compound & symmetry & method & ΔH$_{f}$ [eV per atom] \\
\hline
Cd$_{2}$AuGaO$_{4}$ & #164 & r²SCAN & -1.1 \\
BaGeOTeS & #19 & HSE06+D3 & -1.6 \\
Na$_{2}$OsSbO$_{6}$ & #2 & r²SCAN & -1.6 \\
tripotassium hexafluorocobaltate & #14 & r²SCAN+U & -2.8 \\
Ba2SnTe4 & Fd-3m & r²SCAN & -1.1 \\
Mg4CdTe5 & I-4m2 & HSE06 & -1.0 \\
LaYFe4 & F-43m & PBE & 0.0 \\
CaPt$_{4}$B & #191 & r²SCAN & -0.7 \\